## r-BN (R3m), carriers: holes
a thermal average over PBEsol's bands (fitted to HSE06's) results
hole conductivity effective mass (HSE06 bands): 0.904 m₀